DFT results

r2SCAN+rVV10 run on CH6MnN10 [P21/c] finished: mean atoms-in-molecules (AIM) charge on Mn = 1.56 e, mean atoms-in-molecules (AIM) charge on C = 0.25 e, mean atoms-in-molecules (AIM) charge on N = -0.35 e, mean atoms-in-molecules (AIM) charge on H = 0.29 e